MgZn2Te3 (Cc) was studied in ensemble Monte Carlo (on r2SCAN's valleys corrected by HSE06), where its electron drift velocity reduction from E_peak to 2E_peak equals 24 %, its maximum of the electron velocity–field curve equals 1.36 10⁷ cm/s, its electric field to reach 90% of the maximum electron drift velocity equals 17 kV/cm, its μe along the field (Monte Carlo) equals 860 cm²/Vs, its threshold field Eth for peak electron velocity equals 22 kV/cm and its mean electron energy ⟨E⟩ (F = 100 kV/cm) equals 0.583 eV.